Calculated properties

Task: estimate the r²SCAN+rVV10 result for K2Na2CdP2 in R-3m (element: K).
Answer: lowest phonon frequency among zone-center optical and cell-doubling modes (dispersion-corrected r2SCAN) 4 cm-1

Q: What does r²SCAN+rVV10 give for YLuSb2 in R-3m?
A: The net magnetic moment μ is 0.00 Bohr magnetons per atom.

Q: What does a learned potential, quasi-harmonic to first order, on a structure that the potential relaxed and DFT didn't give for DyPtGa in Pnma?
A: The average linear thermal expansion coefficient at 300 K (machine-learning potential) is 10.6 ×10⁻⁶ K⁻¹, the mean α_L (ML potential, 300–1000 K) is 10.9 ×10⁻⁶ K⁻¹, the Grüneisen parameter γ at 300 K (MLIP) is 1.87, the (∂P/∂T)_V at 300 K from a machine-learned interatomic potential is 3.93 MPa/K, the axial thermal expansivity along a at T = 300 K using a machine-learned force field is 16.3 ×10⁻⁶ K⁻¹ and the coefficient of thermal expansion in the b direction at 300 K calculated with a machine learning interatomic potential is 6.2 ×10⁻⁶ K⁻¹.

Task: estimate the DFT-r2SCAN result for NiLa3N in Pnma.
Answer: density ρ 6.86 g/cm³, energy above the convex hull of competing phases 1 meV atom⁻¹, E_coh 4.99 eV per atom and total DOS at the Fermi energy 0.75 per eV per atom

Q: What does r²SCAN+rVV10 give for Au3AgRbCs3 in R-3m?
A: The density ρ is 6.70 g/cm³, the energy above the convex hull of competing phases is 62 meV atom⁻¹, the E_coh is 2.40 eV per atom and the total DOS at the Fermi energy is 0.01 per eV per atom.

Q: What does G0W0 from r²SCAN give for MoLi4O5 in Cc (start: r²SCAN)?
A: The minimum direct gap from r²SCAN-based G₀W₀ is 4.49 eV and the offset of the smallest direct gap above the band gap in G0W0 starting from r2SCAN is 0.00 eV.

Q: What does DFT-r2SCAN give for SnAlMgLi5 in R3m (NSP calculation)?
A: The volume is 18.2 Å^3/atom.

Task: estimate the r²SCAN+rVV10 result for LaAsO3 in Pm-3m.
Answer: heat of formation -2.13 eV per atom